According to DFT (PBEsol), Fe2SbAsS2 (P-1) has an electron band mass of 1.22 m₀. At the DFT (PBEsol) level, Sc₄AlGaN₆ (Cm) shows an electron band mass of 0.50 m₀. At the r2SCAN+D3(BJ) level, Bi2Sb2Se3Te3 (Pm) (remark: doubtful: the gap is so narrow that the bands may be inverted) shows an electron band mass of 0.21 m₀. At the DFT (PBEsol) level, ordered CdZnSn₀.₅Ge₀.₅O₄ (Pmm2) shows an electron band mass of 0.16 m₀. At the DFT (PBE) level, Lu2TaNbO8 (P2) (remark: doubtful) shows an electron band mass of 3.57 m₀. According to DFT (PBE), ordered Al₁.₅Ga₀.₅PN (Cmc2₁) (remark: doubtful: the gap is so narrow that the bands may be inverted) has an electron band mass of 0.22 m₀. According to DFT (PBE), ordered Sc₀.₁₂₅In₀.₁₂₅Ga₀.₂₅Al₀.₅N (I4mm) (remark: doubtful: the gap is so narrow that the bands may be inverted) has an electron band mass of 0.32 m₀. According to r2SCAN+D3(BJ), an atomically thin sheet of GeAsSe (Pnna) (1 monolayer) has an electron band mass of 0.61 m₀.